First-principles data

At the r2SCAN level, cubic Ba₂LuPO₆ (Fm-3m, #225) shows an εs of 20.2.

At the HISS level, orthorhombic NiSnIn (Imma, #74) shows a computed bandgap of 0.00 eV.

According to PBEsol, rhombohedral ordered PbS₀.₃₇₅Se₀.₁₂₅Te₀.₅ (R-3m, #166) has a CBM effective mass of 0.12 m0.

According to PET-OMat-S (machine-learned potential), monoclinic Bi₂InSbSe₆ (Pm, #6) has a G_VRH of 9.81 GPa, a Hill-averaged Young's modulus of 25.44 GPa, an ω_max(Γ) of the simulation cell of 189.7 cm⁻¹, a mixing enthalpy with respect to P21/m BiSbSe₃ and P21/m BiInSe₃ of 10.88 meV atom⁻¹, a Poisson's ratio (Voigt–Reuss–Hill average) of 0.297 and a longitudinal wave velocity of the polycrystalline aggregate of 2.349 km s⁻¹.